DFT results

[r2SCAN] Y2Cr2O7 [C2/m]: mean spins with what they induce (Cr) = 1.89 μB
[r²SCAN+U] KNiCl3 [P63/mmc]: mean spins with what they induce (Ni) = 2 μB
[r2SCAN] Cs₃Hg₂PdF₉ [P3̄m1, no. 164]: mean spins with what they induce (Pd) = 2 μB
[r²SCAN+U] ZnCoF6 [R-3]: mean spins with what they induce (Co) = 1 μB
[r²SCAN+U] EuNi₂P₂ [I4/mmm, no. 139]: mean spins with what they induce (Eu) = 6.95 μB
[r²SCAN+U+rVV10] CsKCuCl4 [P21/m]: mean spins with what they induce (Cu) = 1 μB
[r²SCAN+U] Li4CoSiO6 [C2]: mean spins with what they induce (Co) = 1 μB
[r²SCAN+U+rVV10] Sr₂PbMnCl₈ [P2/m, no. 10]: mean spins with what they induce (Mn) = 5 μB
[r2SCAN] FeCuP [P4/nmm] (remark: With all its spins parallel, the crystal lies 22 meV per spin above this order in r2SCAN, which is far less than in the model. So its spins don't follow the model, and none of these values can be relied on): mean spins with what they induce (Fe) = 1.08 μB
[r2SCAN] YHfSi [P4/nmm]: mean spins with what they induce (Y) = 0.18 μB, mean spins with what they induce (Hf) = 0.22 μB
[r2SCAN] ScV₂Ru₃ [P4/mmm, no. 123]: mean spins with what they induce (V) = 0.34 μB
[r2SCAN] Ba3Cu2O4F2 [I4/mmm]: mean spins with what they induce (Cu) = 0.59 μB
[r2SCAN] TlBi₂FeO₆ [P2₁/c, no. 14]: mean spins with what they induce (Fe) = 4.91 μB
[r2SCAN] Ti₂V₂Ni [I4/mmm, no. 139] (remark: With all its spins parallel, the crystal lies 1.8 meV per spin above this order in r2SCAN, which is far less than in the model. So its spins don't follow the model, and none of these values can be relied on): mean spins with what they induce (V) = 0.75 μB
[r2SCAN] Ti2AuGa [P4/mmm]: mean spins with what they induce (Ti) = 0.94 μB
[r²SCAN+U] SrEuPBr [R3m, no. 160]: mean spins with what they induce (Eu) = 6.98 μB
[r2SCAN] BaNdMn₂O₅ [P4/mmm, no. 123]: mean spins with what they induce (Mn) = 4.34 μB
[r2SCAN] Mo₃Mn [Pm3̄n, no. 223]: mean spins with what they induce (Mn) = 2.84 μB
[r2SCAN] LaNi2Pd3 [P6/mmm]: mean spins with what they induce (Ni) = 0.66 μB
[r2SCAN] Cr₂NiRu [I4/mmm, no. 139] (remark: With all its spins parallel, the crystal lies 158 meV per spin above this order in r2SCAN, which is far less than in the model. So its spins don't follow the model, and none of these values can be relied on): mean spins with what they induce (Cr) = 2.05 μB
[r2SCAN] PdRuO₄ [P2₁/c, no. 14]: mean spins with what they induce (Ru) = 1.51 μB
[r²SCAN+U] BaMnTeO₆ [P312, no. 149]: mean spins with what they induce (Mn) = 3 μB
[r²SCAN+U] MgAl₂VO₆ [P1, no. 1]: mean spins with what they induce (V) = 1 μB
[r2SCAN] AgIrBr₂F₄ [P1̄, no. 2]: mean spins with what they induce (Ir) = 1.55 μB
[r2SCAN] wurtzite CoO [P63mc]: mean spins with what they induce (Co) = 2.83 μB
[r2SCAN] Zr2Mn [C2/m] (remark: With all its spins parallel, the crystal lies 10 meV per spin above this order in r2SCAN, which is far less than in the model. So its spins don't follow the model, and none of these values can be relied on): mean spins with what they induce (Mn) = 2.79 μB
[r2SCAN] Ba₂FeInO₅ [Imma, no. 74]: mean spins with what they induce (Fe) = 4.72 μB
[r²SCAN+U+rVV10] CeFeCl₆ [C2/m, no. 12]: mean spins with what they induce (Fe) = 4 μB
[r2SCAN] SrFeO2Br [C2/m]: mean spins with what they induce (Fe) = 4.79 μB
[r2SCAN] VNiIr2 [P4/mmm]: mean spins with what they induce (V) = 0.34 μB
[r²SCAN+U] Li₂NiW₂O₈ [P1̄, no. 2] (remark: Some of its fitted couplings may be false, so none of these values can be relied on): mean spins with what they induce (Ni) = 2 μB
[r2SCAN] TiMnRhGa [I4̄m2, no. 119]: mean spins with what they induce (Mn) = 4.03 μB